First-principles data

r²SCAN-D4/SMD//B3LYP-D4 gives the aqueous cleavage of the Si-Si bond of SiF3-SiH3 (a cluster model of silicon) by NH2O⁻ (3 further explicit waters, etchant at 1 mol/L, associative path) (remark: this method missed its lab check; no saddle was found, so a constrained structure stands in for it) a first transition-state free energy referenced to the reactants at infinite separation (silicon–nitrogen bond formation, 25 °C) of 38.7 kJ/mol.

r²SCAN-D4/SMD//B3LYP-D4 gives Ge–Si bond cleavage in Ge(SiH3)3-SiH3 (a cluster model of SiGe) by NH2O⁻ in aqueous solution (3 further explicit waters, etchant at 1 mol/L, direct path with no adduct) (remark: this method missed its lab check; no saddle was found, so a constrained structure stands in for it) a TS1 Gibbs energy minus the sum of the isolated reactant Gibbs energies (Ge-O formation, Ge-Si scission, T = 25 °C) of 150.8 kJ/mol.

r²SCAN-D4/SMD//B3LYP-D4 gives the aqueous cleavage of the B-O bond of BF2-OSi(OH)3 (a cluster model of borosilicate glass) by F⁻ with NH4⁺ (3 further explicit waters, etchant at 1 mol/L, its parts already together, associative path) (remark: this method missed its lab check; no saddle was found, so a constrained structure stands in for it; in ωB97M-V/SMD it lies below a neighboring minimum, so is no barrier from that side) a Gibbs activation energy ΔG‡ of TS1 measured from the separate reactants (2 H transfers with formation of the B-O bond, 25 °C) of 3.0 kJ/mol.

PBE0-D3(BJ)/SMD//B3LYP-D4 gives cleavage of the Sn–O bond by the oxygen atom of NH2OH in a Sn(OH)3-OSn(OH)3 cluster representing SnO2 in water (3 further explicit waters, etchant at 1 mol/L, a path on which the metal first binds the new group) (remark: this method missed its lab check; includes the metal's uptake of water; the metal may hold too few waters; forms with a further bridge, which can be much lower, were left out) a first transition-state free energy with respect to infinitely separated reactants (tin–oxygen bond formation and hydrogen transfer, 25 °C) of -64.7 kJ/mol, a relative free energy of the pre-cleavage intermediate carrying a new non-aqua ligand on the metal (25 °C, sum of isolated reactants set to zero) of -88.5 kJ/mol, a relative free energy of TS2 at 25 °C (Sn-O cleavage, separated reactants taken as zero) of -53.5 kJ/mol and a relative Gibbs energy of the post-reaction complex (25 °C, separated reactants as zero) of -56.5 kJ/mol.

r²SCAN-D4/SMD//B3LYP-D4 gives the aqueous cleavage of the Si-O bond of SiH2(OSiH3)-OSiH3 (a cluster model of hydrogen silsesquioxane) by F⁻ (3 further explicit waters, etchant at 1 mol/L, associative path) (remark: this method missed its lab check; no saddle was found, so a constrained structure stands in for it) a first transition-state free energy referenced to the reactants at infinite separation (silicon–fluorine bond formation, 25 °C) of 45.0 kJ/mol and a relative free energy of TS2 at 25 °C (Si-O cleavage, separated reactants taken as zero) of 60.6 kJ/mol.

ωB97M-V/C-PCM//B3LYP-D4 predicts that the Si-Si cleavage reaction between F⁻(aq) and the SiH(SiH3)2-SiH3 cluster model of silicon (1 further explicit water, etchant at 1 mol/L, associative path) (remark: this method missed its lab check; no saddle was found, so a constrained structure stands in for it; with so few waters the separated reactants lie too high, so the etchant seems too reactive) has a first transition-state free energy referenced to the reactants at infinite separation (silicon–fluorine bond formation, 25 °C) of 20.1 kJ/mol.

ωB97M-V/C-PCM//B3LYP-D4 gives the solution-phase oxidation by ClO⁻ of the Si–Si linkage in Si(SiH3)3–SiH3 (a cluster mimicking silicon, with water as solvent) (3 further explicit waters, etchant at 1 mol/L, multistep oxidation) (remark: this method missed its lab check; no saddle was found, so a constrained structure stands in for it) a first transition-state free energy referenced to the reactants at infinite separation (silicon–oxygen bond formation, 25 °C) of 38.9 kJ/mol.

PBE0-D3(BJ)/SMD//B3LYP-D4 predicts that neutral aqueous hydrolysis of Si(OH)3–Ge(SiH3)3 (a cluster mimicking SiGe) at the Si–Ge bond (3 further explicit waters, in pure water, associative path) (remark: this method missed its lab check; in ωB97M-V/SMD it lies below a neighboring minimum, so is no barrier from that side) has a first transition-state free energy referenced to the reactants at infinite separation (silicon–oxygen bond formation, 25 °C) of 58.5 kJ/mol and a G(TS3, H transfer) − G(isolated reactants) at 25 °C of 24.2 kJ/mol.

ωB97M-V/C-PCM//B3LYP-D4 predicts that the aqueous cleavage of the Si-N bond of SiF3-NHSiH3 (a cluster model of silicon nitride) by OH⁻ (4 further explicit waters, etchant at 1 mol/L, associative path) (remark: this method missed its lab check; the vibrations don't confirm a saddle) has a first transition-state free energy with respect to infinitely separated reactants (silicon–oxygen bond formation and hydrogen transfer, 25 °C) of 22.5 kJ/mol.

LC-ωPBE-D3(BJ)/SMD//B3LYP-D4 predicts that aqueous H2O2 oxidizing the Si-Si bond of the silicon model cluster SiH3-SiH3 (4 further explicit waters, etchant at 1 mol/L, multistep oxidation) (remark: this method missed its lab check; in ωB97M-V/SMD it lies below a neighboring minimum, so is no barrier from that side) has a Gibbs activation energy ΔG‡ of TS1 measured from the separate reactants (2 H transfers with formation of the Si-O bond, 25 °C) of 87.7 kJ/mol.

DLPNO-CCSD(T)/CBS//B3LYP-D4 plus ωB97M-V/SMD solvation predicts that the hydrolytic breaking of the Si-Si bond by aqueous acid (H3O⁺) in silicon modeled as the cluster SiH2F-SiH3 (3 further explicit waters, etchant at 1 mol/L, associative path) (remark: this method missed its lab check; no saddle was found, so a constrained structure stands in for it; probably too high, as the hydronium must stay beside the bond) has a first transition-state free energy referenced to the reactants at infinite separation (silicon–oxygen bond formation, 25 °C) of 56.1 kJ/mol.

PBE0-D3(BJ)/SMD//B3LYP-D4 gives the aqueous oxidation of the Ge-Si bond of GeH2(OH)-SiH3 (a cluster model of SiGe) by H2O2 with HCl (3 further explicit waters, etchant at 1 mol/L, its parts already together, multistep oxidation) (remark: this method missed its lab check; in ωB97M-V/SMD it lies below a neighboring minimum, so is no barrier from that side) a first transition-state free energy with respect to infinitely separated reactants (silicon–oxygen bond formation and hydrogen transfer, 25 °C) of 58.7 kJ/mol.

PBE0-D3(BJ)/SMD//B3LYP-D4 predicts that the cleavage of the Si–H bond in the SiGeSn cluster model Si(SiH3)(SnH3)(OH)-H by aqueous F⁻ (3 further explicit waters, etchant at 1 mol/L, associative path) (remark: this method missed its lab check; no saddle was found, so a constrained structure stands in for it) has a first transition-state free energy referenced to the reactants at infinite separation (silicon–fluorine bond formation, 25 °C) of 39.0 kJ/mol.

PBE0-D3(BJ)/SMD//B3LYP-D4 predicts that the aqueous oxidation of the Si-As bond of SiH2(OH)-AsH2 (a cluster model of arsenic-doped silicon) by H2O2 with HCl (3 further explicit waters, etchant at 1 mol/L, its parts already together, multistep oxidation) (remark: this method missed its lab check; no saddle was found, so a constrained structure stands in for it) has a first transition-state free energy referenced to the reactants at infinite separation (silicon–oxygen bond formation, 25 °C) of 49.7 kJ/mol.

ωB97M-V/SMD//B3LYP-D4 gives the aqueous cleavage of the Si-N bond of Si(SiH3)(NH2)2-NHSiH3 (a cluster model of silicon-rich nitride) by HF with H3O⁺ (3 further explicit waters, etchant at 1 mol/L, its parts already together, associative path) (remark: this method missed its lab check) a first transition-state free energy referenced to the reactants at infinite separation (silicon–oxygen bond formation, 25 °C) of -19.9 kJ/mol, a ΔG(INT1, adduct) at 25 °C relative to separated reactants of -34.9 kJ/mol and a Gibbs energy ΔG at 25 °C of the third TS referenced to the separated reactants (Si–F bond formation accompanied by 2 hydrogen transfers) of -44.5 kJ/mol.

LC-ωPBE-D3(BJ)/SMD//B3LYP-D4 predicts that the solution-phase oxidation by HO2⁻ of the Si–Si linkage in SiH2(SiH3)–SiH3 (a cluster mimicking silicon, with water as solvent) (2 further explicit waters, etchant at 1 mol/L, multistep oxidation) (remark: this method missed its lab check; the vibrations don't confirm a saddle) has a first transition-state free energy referenced to the reactants at infinite separation (silicon–oxygen bond formation, 25 °C) of 38.1 kJ/mol.

r²SCAN-D4/SMD//B3LYP-D4 predicts that the aqueous cleavage of the Mo-O bond of MoO2(OH)-OMoO2OH (a cluster model of MoO3) by H3PO4 (3 further explicit waters, etchant at 1 mol/L, a path on which the metal first binds the new group) (remark: this method missed its lab check; includes the metal's uptake of water; the metal may hold too few waters; forms with a further bridge, which can be much lower, were left out) has a first transition-state free energy with respect to infinitely separated reactants (molybdenum–oxygen bond formation and hydrogen transfer, 25 °C) of 6.5 kJ/mol, a relative free energy of the pre-cleavage intermediate carrying a new non-aqua ligand on the metal (25 °C, sum of isolated reactants set to zero) of -25.2 kJ/mol, a relative free energy of TS2 at 25 °C (Mo-O cleavage, separated reactants taken as zero) of 6.1 kJ/mol and a relative Gibbs energy of the post-reaction complex (25 °C, separated reactants as zero) of -11.3 kJ/mol.

PBE0-D3(BJ)/SMD//B3LYP-D4 predicts that the aqueous cleavage of the Al-N bond of Al(OH)2(H2O)-NHAl(OH)2(H2O) (a cluster model of AlN) by H3PO4 (3 further explicit waters, etchant at 1 mol/L, a path on which the metal first binds the new group) (remark: this method missed its lab check; includes the metal's uptake of water; the metal may hold too few waters; forms with a further bridge, which can be much lower, were left out) has a first transition-state free energy referenced to the reactants at infinite separation (aluminum–oxygen bond formation, 25 °C) of -6.2 kJ/mol.

ωB97M-V/SMD//B3LYP-D4 predicts that the Si–H bond-breaking reaction of the model silicon cluster SiH(SiH3)2-H with water in the aqueous phase (6 further explicit waters, in pure water, associative path) (remark: this method missed its lab check; in ωB97M-V/SMD it lies below a neighboring minimum, so is no barrier from that side) has a Gibbs activation energy ΔG‡ of TS1 measured from the separate reactants (2 H transfers with formation of the Si-O bond, 25 °C) of 106.2 kJ/mol.

r²SCAN-D4/SMD//B3LYP-D4 predicts that the aqueous cleavage of the Si-Ge bond of Si(GeH3)2(OH)-GeH3 (a cluster model of SiGe) by F⁻ with NH4⁺ (3 further explicit waters, etchant at 1 mol/L, its parts already together, associative path) (remark: this method missed its lab check; the vibrations don't confirm a saddle) has a first transition-state free energy referenced to the reactants at infinite separation (silicon–fluorine bond formation, 25 °C) of 46.7 kJ/mol.

PBE0-D3(BJ)/SMD//B3LYP-D4 predicts that Si-H bond oxidation by HO2⁻ in water (Si cluster model SiH(SiH3)2-H) (no further explicit waters, etchant at 1 mol/L, multistep oxidation) (remark: this method missed its lab check; in ωB97M-V/SMD it lies below a neighboring minimum, so is no barrier from that side; with so few waters the separated reactants lie too high, so the etchant seems too reactive) has a first transition-state free energy referenced to the reactants at infinite separation (silicon–oxygen bond formation, 25 °C) of 25.6 kJ/mol.

LC-ωPBE-D3(BJ)/SMD//B3LYP-D4 predicts that HF etching of the Si–O bond of Si(CH3)2–O in the cyclic cluster Si(CH3)2O(SiH2O) modelling a low-k organosilicate, in aqueous solution (3 further explicit waters, etchant at 1 mol/L, associative path) (remark: this method missed its lab check; a structure keeps a stray imaginary mode) has a first transition-state free energy with respect to infinitely separated reactants (silicon–fluorine bond formation and hydrogen transfer, 25 °C) of 38.9 kJ/mol, a ΔG(INT) vs. separated reactants (adduct, 25 °C) of 29.1 kJ/mol and a relative free energy of TS2 at 25 °C (Si-O cleavage, separated reactants taken as zero) of 37.8 kJ/mol.

ωB97M-V/SMD//B3LYP-D4 predicts that the aqueous cleavage of the Ge-O bond of Ge(OH)F2-OGe(OH)3 (a cluster model of GeO2) by HF2⁻ (3 further explicit waters, etchant at 1 mol/L, associative path) (remark: this method missed its lab check; no saddle was found, so a constrained structure stands in for it) has a first transition-state free energy referenced to the reactants at infinite separation (germanium–oxygen bond formation, 25 °C) of 9.0 kJ/mol.

ωB97M-V/C-PCM//B3LYP-D4 gives the joint attack of H3PO4 and H3O⁺ in water that cleaves the Si–O bond of Si(OH)3-OGe(OH)3 (a molecular model of SiGe oxide) (3 further explicit waters, etchant at 1 mol/L, its parts already together, associative path) (remark: this method missed its lab check; in ωB97M-V/SMD it lies below a neighboring minimum, so is no barrier from that side) a first transition-state free energy referenced to the reactants at infinite separation (silicon–oxygen bond formation, 25 °C) of 45.1 kJ/mol and a G(TS3, Si-O breaking) − ΣG(isolated reactants) at 25 °C of 65.4 kJ/mol.

PBE0-D3(BJ)/SMD//B3LYP-D4 predicts that the aqueous oxidation of the Si-Si bond of Si(OH)F-Si on an edge of a ten-atom cage cut from silicon and capped with H, as on a (100) face (a cluster model of silicon) by ClO⁻ (3 further explicit waters, etchant at 1 mol/L, multistep oxidation) (remark: this method missed its lab check; no saddle was found, so a constrained structure stands in for it) has a first transition-state free energy referenced to the reactants at infinite separation (silicon–oxygen bond formation, 25 °C) of 34.7 kJ/mol.

DLPNO-CCSD(T)/CBS//B3LYP-D4 plus ωB97M-V/SMD solvation predicts that the hydrolytic breaking of the Si-Si bond by aqueous acid (H3O⁺) in silicon modeled as the cluster Si(SiH3)2F-SiH3 (3 further explicit waters, etchant at 1 mol/L, associative path) (remark: this method missed its lab check; no saddle was found, so a constrained structure stands in for it; probably too high, as the hydronium must stay beside the bond) has a first transition-state free energy referenced to the reactants at infinite separation (silicon–oxygen bond formation, 25 °C) of 107.6 kJ/mol.

PBE0-D3(BJ)/SMD//B3LYP-D4 gives the Si-O hydrolysis step in acidic wet etching of SiO2 (modeled by the Si(OSiH3)F2-OSiH3 cluster) with aqueous H3O⁺ (no further explicit waters, etchant at 1 mol/L, associative path) (remark: this method missed its lab check; with so few waters the separated reactants lie too high, so the etchant seems too reactive) a first transition-state free energy with respect to infinitely separated reactants (silicon–oxygen bond formation and hydrogen transfer, 25 °C) of 105.1 kJ/mol, a ΔG(INT) vs. separated reactants (adduct, 25 °C) of 70.5 kJ/mol, a Gibbs energy of the Si–O cleavage/H-transfer transition state TS2 at 25 °C relative to the reactants at infinite separation of 99.8 kJ/mol and a relative Gibbs energy of the post-reaction complex (25 °C, separated reactants as zero) of 44.4 kJ/mol.

ωB97M-V/SMD//B3LYP-D4 gives aqueous Ge–Ge hydrolysis of the germanium model cluster Ge(GeH3)(OH)F–GeH3 (3 further explicit waters, in pure water, associative path) (remark: this method missed its lab check; in ωB97M-V/SMD it lies below a neighboring minimum, so is no barrier from that side) a Gibbs activation energy ΔG‡ of TS1 measured from the separate reactants (2 H transfers with formation of the Ge-O bond, 25 °C) of 68.6 kJ/mol and a G(TS3, H transfer) − G(isolated reactants) at 25 °C of 128.7 kJ/mol.

PBE0-D3(BJ)/SMD//B3LYP-D4 gives the aqueous cleavage of the Si-C bond of SiF3-CH=CH2 (a cluster model of a low-k film, as made or after a plasma) by F⁻ (3 further explicit waters, etchant at 1 mol/L, associative path) (remark: this method missed its lab check; no saddle was found, so a constrained structure stands in for it; in ωB97M-V/SMD it lies below a neighboring minimum, so is no barrier from that side) a first transition-state free energy referenced to the reactants at infinite separation (silicon–fluorine bond formation, 25 °C) of 31.5 kJ/mol.

ωB97M-V/SMD//B3LYP-D4 predicts that the breaking of the Sc-O bond in a cluster model of Sc2O3, ScCl2(H2O)-OSc(OH)2(H2O), by aqueous H2O2 along a pathway that preserves the latter's O-O bond (3 further explicit waters, etchant at 1 mol/L, a path on which the metal first binds the new group) (remark: this method missed its lab check; in ωB97M-V/SMD it lies below a neighboring minimum, so is no barrier from that side; includes the metal's uptake of water; the metal may hold too few waters; forms with a further bridge, which can be much lower, were left out) has a first transition-state free energy referenced to the reactants at infinite separation (scandium–oxygen bond formation, 25 °C) of -81.5 kJ/mol and a Gibbs energy ΔG of transition state 2 (transfer of hydrogen) relative to the infinitely separated reactants at 25 °C of -107.8 kJ/mol.

PBE0-D3(BJ)/SMD//B3LYP-D4 predicts that Si-Ge bond breaking by F⁻(aq) in SiGe modeled as a SiF3-Ge(GeH3)3 cluster (3 further explicit waters, etchant at 1 mol/L, associative path) (remark: this method missed its lab check; no saddle was found, so a constrained structure stands in for it) has a first transition-state free energy referenced to the reactants at infinite separation (silicon–fluorine bond formation, 25 °C) of 36.8 kJ/mol.

r²SCAN-D4/SMD//B3LYP-D4 gives the aqueous cleavage of the Si-O bond of Si(CH3)2(OH)-OH (a cluster model of a low-k organosilicate) by acid hydrolysis with H3O⁺ (3 further explicit waters, etchant at 1 mol/L, associative path) (remark: this method missed its lab check; in ωB97M-V/SMD it lies below a neighboring minimum, so is no barrier from that side; probably too high, as the hydronium must stay beside the bond) a first transition-state free energy with respect to infinitely separated reactants (silicon–oxygen bond formation and hydrogen transfer, 25 °C) of 72.7 kJ/mol and a Gibbs energy of the Si–O cleavage/H-transfer transition state TS2 at 25 °C relative to the reactants at infinite separation of 71.5 kJ/mol.